Computed values

With hybrid DFT (HSE06), we obtain for IrNiSn4 (101) (P4/mmm) (t_film = 3.6 Å) a calculated band gap of 0.00 eV.
With LAK, we obtain for a 2D sheet of PbAt2 (R-3m) (1-layer-thick film) a calculated band gap of 2.31 eV.
With DFT (r2SCAN), we obtain for Ti5Ru6Al (001) (Immm) (t_film = 12.9 Å) a calculated band gap of 0.00 eV.
Calculations on BaN3Cl (010) (P21/m) (t_film = 6.7 Å) with DFT (r2SCAN) yield a calculated band gap of 4.47 eV.
With hybrid DFT (HSE06), we obtain for Rb2SnBr2Cl4 (I4/mmm) a calculated band gap of 3.41 eV.
With DFT (r2SCAN), we obtain for In3AlN3P (010) (Cm) (t_film = 7.1 Å) a calculated band gap of 0.52 eV.
Calculations on Ni7In3 (100) (C2/m) (t_film = 13.0 Å) with hybrid DFT (HSE06) yield a calculated band gap of 0.00 eV.
Calculations on CsScCdBr6 (11-20) (P312) (t_film = 10.5 Å) with DFT (r2SCAN) yield a calculated band gap of 3.30 eV.
Calculations on a (110)-oriented film of CaCuBi (thickness ~9 Å, Mg replacing the outermost Ca atoms) with DFT (PBEsol) (remark: doubtful: the gap is so narrow that the bands may be crossed or inverted) yield a calculated band gap of 0.03 eV.
With HSE12s, we obtain for PtPdTeSe3 (010) (Pc) (t_film = 18.0 Å) a calculated band gap of 0.00 eV.
With optPBE-vdW, we obtain for TaPd5Al4 (110) (P4/mmm) (t_film = 4.2 Å) a calculated band gap of 0.00 eV.
With DFT (PBEsol), we obtain for MnP-type PtSi (001) (t_film = 5.9 Å) a calculated band gap of 0.00 eV. In the lab, bulk PtSi (B31, Pnma) shows a band gap of 0 eV (a metal, no gap).